IrAgIn2 in Pmmm, on the lattice of IrRhIn2
functional: HSE
calculated bandgap: 0.0 eV

CoCu4Sn in F-43m
functional: MS1
remark: not the ground state; doubtful: the cell isn't fully relaxed
calculated bandgap: 0.0 eV